Simulation summary

crystal & case & method & remark & nuclear quadrupole coupling constant C_Q of ¹⁷O [MHz] & asymmetry parameter η of the electric field gradient tensor \\
\hline
amorphous InGaZnO4 & O atom (bonded to 3 In and 1 Zn; 2.58 Å from the defect) at an O vacancy holding one H (charge +1; as H on metal; the missing O was bonded to 2 In and 2 Zn; nearest metals In at 2.0 Å, Zn at 2.2 Å, Zn at 2.2 Å, In at 2.6 Å and Zn at 3.2 Å) & DFT (r2SCAN) & such values missed their lab check; a learned potential made the glass; the sign means little, as η is near 1 & 2.51 & 0.97 \\